DFT results

DFT (r2SCAN) gives the (110) surface of Ca2PdPt (Fm-3m) a surface formation energy of 0.9 J m⁻². DFT (PBE) predicts that the (2 2 1) face of PbCa3 (No. 221) has a surface formation energy of 0.6 J m⁻². DFT (r2SCAN) gives the (112) surface of YNi2Si2 (I4/mmm) (no spin) a surface formation energy of 1.8 J m⁻². DFT (r2SCAN) gives the (0 0 1) face of PdSrO2 (No. 123) a surface formation energy of 1.0 J m⁻².